First-principles data

chromium diselenide (R-3m) by rVV10 → magnetic moment 0.74 μB/atom
Cd2Pb2S3Te (Cm), -0.8% [010] uniaxial strain by PBEsol → volume 24.7 Å³/atom